Computed values

BaCu2O3 (Cmmm)
functional: r2SCAN+rVV10
formation energy per atom: -1.5 eV per atom

YMn2GeC (Cmcm)
functional: r²SCAN
cell volume per atom: 15 Å3/atom

LiY3Br4 (P2_1/m)
functional: r2SCAN+D4
net magnetization: 0.0 μB/atom

CsNi2Se3 (R-3m)
functional: HSE
theoretical Eg^dir: 1.07 eV